Calculations on tetrakis(dimethylamido)hafnium adsorbed on a full inhibitor layer of trichloro(propyl)silane (bound by Si(nPr)Cl3 → SiC3H7Cl* + 2 Cl*; 1.3 per nm²), less one molecule per cell, on bare Ru(0001) slab (1.57 nm² surface unit cell) with transition-state theory on optB88-vdW//r²SCAN+rVV10 (remark: not checked against measurements; the inhibitors move aside, over an unknown barrier; with estimated vibrations) yield a Arrhenius activation energy of molecular desorption (250 °C) of 3.36 eV, a log10 of the rate constant of molecular desorption in s⁻¹ (150 °C) of -16.5, a log10 of the rate constant of molecular desorption in s⁻¹ (250 °C) of -8.8 and a log10 of the rate constant of molecular desorption in s⁻¹ (350 °C) of -3.6.

With HSE06, we obtain for B on Si's site next to a vacancy of C in 4H-SiC in P63mc (4H polytype, charge 0, spin 1/2, on the hexagonal site of C and the quasi-cubic site of Si, about Cs symmetry, nucleus: C with 4 Si at 1.88 to 1.89 Å, 4.83 Å from the atom with the most spin, mean of 2 alike) a principal ¹³C hyperfine value (smallest in size) of 23.2 MHz, a principal ¹³C hyperfine value (middle in size) of 23.5 MHz, a principal ¹³C hyperfine value (largest in size) of 31.7 MHz and a core-polarization part of the isotropic ¹³C hyperfine coupling of -2.29 MHz.

With ωB97X-D3(BJ), we obtain for the gas-phase insertion MoCl5 + SiF2 → Mo(SiClF2)Cl4 a Mo-Cl distance (broken bond, in the product) of 3.03 Å, a Mo-Cl Mayer bond order (broken bond, in the product) of 0.21, a Mo-Si distance (new bond in the product) of 2.48 Å, a Mo-Si Mayer bond order (new bond in the product) of 0.91, a Si-Cl distance (new bond in the product) of 2.04 Å and a Si-Cl Mayer bond order (new bond in the product) of 1.14.

Calculations on the etch step (*O)Si(CH3)3 + H2O(g) → *OH + Si(CH3)3(OH)(g) (H2O breaking the last Si-O back bond) on SiO₂(101) surface in the α-cristobalite phase with a silanol number of 4.9 OH/nm² (single silanols) (1.63 nm² supercell) with r²SCAN+rVV10 (remark: charges from the smooth valence density) yield a Bader charge of the reacting Si atom at the transition state of 2.88 e and a Bader charge of the reacting H atom at the transition state of 0.70 e.

Calculations on an O atom (bonded to 3 In at 2.05 to 2.16 Å) in low-density amorphous InGaZnO₄ (5.24 g/cm³) (quenched sample no. 3, free of defects) with r²SCAN with semicore states (remark: such values missed their lab check; a learned potential made the glass) yield a quadrupole coupling C_Q of ¹⁷O of 5.01 MHz.

Calculations on an In atom (with a share of the trapped electrons; neighbours O at 2.14, 2.21, 2.25 and 2.40 Å; nearest metal Ga at 2.89 Å; 1.68 Å from the defect) at an O vacancy (charge 0; the missing O was bonded to 2 In and 1 Ga; nearest metals Ga at 1.6 Å, In at 1.7 Å, In at 2.2 Å, Zn at 3.8 Å and In at 3.9 Å) in amorphous In-Ga-Zn-O (In:Ga:Zn = 2:1:1) with HSE06 on r²SCAN geometries (remark: such values missed their lab check, which had only other elements; a learned potential made the glass) yield a quadrupole coupling C_Q of ¹¹⁵In of -312 MHz and a field-gradient asymmetry η of 0.06.

Calculations on an interstitial O at the 180° domain wall on (010) in polar orthorhombic (Pca21) HfO2 (unflipped tetragonal distortion, zero polar-layer shift across the wall, q = -2, defect at x = 0, y = 0, z = 0.5 of the nonpolar parent cell, areal density 1/(53 Å²) on the wall, wall migration with oxygen remaining in the same tetrahedral hole) with LDA on r²SCAN+rVV10 geometries (remark: not checked against measurements) yield a barrier for the same area of wall without the defect of 0.191 eV.

With r2SCAN, we obtain for Zr on Al's site at the top of the slip by 1/6[11-2] on (111) in Al in Fm3̄m a distance from Zr to its nearest atom (on the site nearest the fault plane) of 2.811 Å, a distance from Zr to its nearest atom (far from the fault) of 2.865 Å and a relaxation volume (far from the fault) of 9.2 Å³.